{"formula": "RuCuGa6", "sg": "P-6m2", "xc": "LDA", "remark": "doubtful", "electronic density of states near the Fermi level (within about 0.2 eV) [states/eV per atom]": 0.407}